DFT results

| crystal | method | remark | top of the proposed energy profile, referenced to the adsorbed reactant [eV] | E_max(proposed path) − E(gas-phase reactant) [eV] |
|---|---|---|---|---|
| reaction Al(N(CH3)2)(CH3)2* → Al(N(CH3)2)(CH3)* + CH3* on Mo(110) | r2SCAN+rVV10//rev-vdW-DF2 | the same calculation in rev-vdW-DF2 missed its lab check; no saddle, as the path falls straight to the products; the top lies below the separated reactants or products | -0.07 | -2.83 |